| Crystal | System | Theory | Remark | Result |
|---|---|---|---|---|
| gas-phase dissociative ionization e⁻ + Ni(CO)3(NMe3) → Ni(CO)3⁺ + NMe3 + 2 e⁻ | - | B2GP-PLYP-D3(BJ)//ωB97X-D3(BJ) | not checked against measurements; the double hybrid and the other functionals disagree | thermodynamic threshold energy at 0 K 10.82 eV |
| a-SiO2 | one NH3 molecule, lowest-energy solute site in one amorphous cell, centred 2.28 Å from the nearest atom of the solute-free host, minimum solute–host separation r(N–Si) = 2.03 Å | r2SCAN on r2SCAN+rVV10 geometries | not checked against measurements; a learned potential made the glass | energy of solution from the gas phase (negative if energetically favourable) -0.52 eV |
| amorphous H12Si108 (a-Si:H, 10 at.% H) | reaction Si-Si + HF → Si-F + H-Si of one molecule with one Si-Si bond, for cleavage of one 2.45 Å bond selected for a low saddle-point energy, between the attacked Si (bonded to 4 Si) and the leaving Si (bonded to 4 Si, at 102°, 114° and 118° to the bond) | r2SCAN+rVV10 | this method missed its lab check on reaction energies; a learned potential made the glass; some cells of the glass have a lower form | G(products) − G(reactants) at 25 °C with each gas at 1 bar -0.38 eV; G(products) − G(reactants) at 400 °C with each gas at 1 bar 0.19 eV; G(products) − G(reactants) at 900 °C with each gas at 1 bar 0.92 eV |
| reaction Ru(C6H6)(chd)* → Ru(cyclo[CH2CHCHCHCHCH])(C6H6)* + H* on Ru/Si-terminated CsCl-type RuSi(110) | chd: 1,3-cyclohexadiene | harmonic transition-state theory on RPBE//rev-vdW-DF2 | the reactant is unbound in this method, so this means little | log10 of the rate constant of the forward reaction in s⁻¹ at 200 °C 3.0; log10 of the rate constant of the forward reaction in s⁻¹ at 300 °C 4.5; log10 of the rate constant of the forward reaction in s⁻¹ at 400 °C 5.6 |